Ta6IrRh (Pm-3) by MACE-MPA-0 (machine-learned potential) => lowest optical phonon frequency at Γ (imaginary shown as negative) 82.77 1/cm
cubic Br6 Tl2 W1 (#225) by hybrid DFT (HSE06) => lowest optical phonon frequency at Γ (imaginary shown as negative) -245.5 1/cm